Computed values

LiAg₂SbSe₄ (I-4); evGW0@r2SCAN (remark: doubtful); theoretical widest gap near the Fermi level 0.986 eV
cesium strontium fluoride (R-3c), Liᵢ (q = 0), 30 atoms/cell; hybrid DFT (HSE06); theoretical widest gap near the Fermi level 7.600 eV; theoretical gap between filled and empty levels 0.000 eV
WCr, (001) surface slab, roughly 12 angstroms thick; HISS; work function 4.31 eV
Sr₆Sb₃O₂ (I4/mmm); MACE-MPA-0 (machine-learned potential); lowest optical phonon at the zone centre (negative if imaginary) 42.00 cm⁻¹
CsRb₂Ag₃Bi₂ (R-3m); PBEsol+D3; hole mass (harmonic mean over directions) 0.509 m_e
VCo₃Ni₃ (P6₃/m), (10-10)-oriented surface, 11.4 Å thick film; r2SCAN+rVV10 (remark: doubtful: it includes the strain energy of another functional's geometry); surface energy 3.20 J/m²
iron arsenide, (001) surface slab, thickness of about 9 Å, with substitution of the outermost As by P; DFT (PBEsol); work function 4.91 eV
YCu₄Al₂ (I4/mmm), Ni_Cu, substitution level 1/16; optB88-vdW; density of states within about 0.4 eV of the Fermi level 0.388 states/eV per atom
In₃GaPSb₃ (R3m), (11-20)-oriented surface, 8.8 Å thick film; hybrid DFT (HSE06); theoretical band gap 1.43 eV
Y₂MnAsO₈ (I-4m2); hybrid DFT (HSE06); lattice constant a 7.086 Å; lattice constant c 6.236 Å; density 4.621 g/cm³; mean distance to the nearest neighbour 1.784 Å; shortest distance between two atoms 1.673 Å
barium carbonate (Ama2), K_Ba, K doping level: 25%; DFT (PBEsol); net spin moment of the cell 1 μB; largest spin moment on one atom 0.068 μB
CaPt5Sb (P-1), neutral Ca-on-Pt antisite (12-fold site), 42-atom cell, from the pure elements; vdW-DF-C09 (remark: doubtful: it includes the strain energy of another functional's geometry); formation energy -2.00 eV